[DFT (r2SCAN)] H at the Σ11 (113)[1-10] symmetric tilt grain boundary in bcc Mo, interstitial, 1.01 solute atoms per nm²: shortest H-Mo distance = 2.04 Å, Bader charge of the H solute = -0.44 e, expansion normal to the boundary, relative to the clean one = 0.00 Å